Compound  Symmetry  System  Functional  Remark  Result  observed
MnP-type FeAs  Pnma  -  r²SCAN+rVV10  -  net moment 0.00 μB/atom  -
tetragonal BaAl$_4$(1 0 1)  I4/mmm  -  DFT (PBEsol)  -  surface energy 0.95 J/m2  -
monoclinic Nb$_2$PdTe$_6$(4 0 $\bar{3}$)  C2/m  -  r²SCAN+rVV10  -  surface energy 0.29 J/m2  -
rhombohedral Li$_8$Pb$_3$  R$\bar{3}$m  -  r2SCAN meta-GGA  -  energy of formation -0.40 eV/atom  -
RbK3Li12Si4O16  I4/m  -  DD-r²SCANH with spin-orbit coupling  -  excess of the least direct gap over the band gap by DD-r2SCANH 0.14 eV  -
orthorhombic WFeB(2 1 0)  Pnma  -  r2SCAN meta-GGA  -  work function 4.94 eV  -
tetragonal ZnGeTeO$_6$  P4$_2$nm  -  r2SCAN meta-GGA  -  energy of formation -1.43 eV/atom  -
triclinic Ba$_{11}$W$_4$O$_{23}$  P1  -  HSE06 hybrid DFT  -  net moment 0.00 μB/atom  -
rhombohedral Ta$_{11}$VN$_{12}$  R32  -  DFT-LDA  -  energy of formation -1.53 eV/atom  -
cochromite (CoCr$_2$O$_4$)  -  (1 0 0) surface plane  r²SCAN+rVV10  about 0.6 eV less on a face of like energy  semilocal electron affinity 2.79 eV; semilocal ionisation energy 4.43 eV  -
monoclinic Sc$_2$Ge$_2$O$_7$  P2$_1$/m  -  r²SCAN+rVV10  -  energy of formation -2.74 eV/atom  -
cubic antiperovskite Na$_3$OCl  -  -  HSE06 hybrid DFT  -  calculated band gap 3.63 eV  -
trigonal Ge$_3$N$_4$(10$\bar{1}$0)  P31c  -  r2SCAN meta-GGA  -  surface energy 2.32 J/m2  -
B8 BeSe(21$\bar{3}$0)  -  -  r2SCAN meta-GGA  perhaps lowered by a distortion  surface energy 0.16 J/m2  -
trigonal PtAgBi$_2$  P$\bar{3}$m1  -  r2SCAN meta-GGA  -  adsorption energy of O by r2SCAN 1.141 eV; adsorption energy of OOH by r2SCAN 3.59 eV; adsorption energy of O less that of OOH by r2SCAN -2.45 eV  -
Re7B3  P63mc  -  r2SCAN meta-GGA  -  density 18.64 g/cm³; energy above competing phases 12 meV/atom; cohesive energy 7.26 eV/atom; states at Fermi level 0.47 per eV per atom  density = 18.63 g/cm³ (hexagonal, theoretical density from lattice)
monoclinic La$_3$TaReO$_{10}$  Cm  -  r2SCAN meta-GGA  -  largest atomic moment 0.38 μB; magnetisation 0.00 T; lead of parallel spins over the best other order -1 meV per magnetic atom  -
monoclinic Zr$_2$Ti$_2$C$_3$  C2/m  -  r2SCAN meta-GGA  -  density 5.56 g/cm³; energy above competing phases 15 meV/atom; cohesive energy 7.15 eV/atom; states at Fermi level 0.38 per eV per atom  -
tetragonal ZrNiAu(1 1 2)  I4mm  no spin  r2SCAN meta-GGA  -  surface energy 1.75 J/m2  -
triclinic CaAs$_2$P(1 0 0)  P$\bar{1}$  -  r²SCAN+rVV10  -  surface energy 0.58 J/m2  -
monoclinic KAg$_7$Rh$_8$S$_{16}$  Cm  -  r2SCAN meta-GGA  -  calculated band gap 0.68 eV  -
monoclinic SrMo$_2$O$_4$(AsO$_4$)$_2$(0 1 0)  P2$_1$/c  -  r2SCAN meta-GGA  -  adsorption energy of H on an anion -0.54 eV  -
orthorhombic Na$_2$TeO$_4$  Pbcn  -  HSE06 hybrid DFT  -  calculated band gap 3.89 eV  -
monoclinic Ni$_2$V$_4$O$_9$  Cc  -  r²SCAN+U  -  swelling on filling with Li 3.1 %; mean voltage on filling with Li 1.98 V; energy above rivals once filled with Li 64 meV per atom; Li atoms taken up per formula unit 1; mean binding energy of Li in the voids 1.98 eV  -